Calculated properties

compound  case  functional  remark  result
the reaction NHNH* → NHN* + H* on Mo(110)  -  harmonic transition-state theory on optB88-vdW//rev-vdW-DF2  the same calculation in rev-vdW-DF2 missed its lab check on barriers  log10 of the forward rate constant in s⁻¹ (200 °C) 2.3; log10 of the forward rate constant in s⁻¹ (300 °C) 4.3; log10 of the forward rate constant in s⁻¹ (400 °C) 5.7; log10 of the backward rate constant in s⁻¹ (300 °C, per site at unit coverages) -1.1; log10 of the reaction probability per collision from the gas (300 °C) 0.0
the reaction RuO3* → RuO2* + O* on Ru(0001) precovered with 5.9 I per nm²  1.02 nm² cell  harmonic transition-state theory on rev-vdW-DF2  this method missed its lab check on clean surfaces' barriers; the saddle has no imaginary mode on a rigid slab  log10 of the forward rate constant in s⁻¹ (200 °C) 11.4; log10 of the forward rate constant in s⁻¹ (300 °C) 11.6; log10 of the forward rate constant in s⁻¹ (400 °C) 11.7; log10 of the backward rate constant in s⁻¹ (300 °C, per site at unit coverages) 2.5